DFT results

r2SCAN meta-GGA run on Pd₂RhSb (P4/mmm) finished: mean Bader charge on palladium atoms = -0.22 e, mean Bader charge on rhodium atoms = -0.25 e, mean Bader charge on antimony atoms = 0.68 e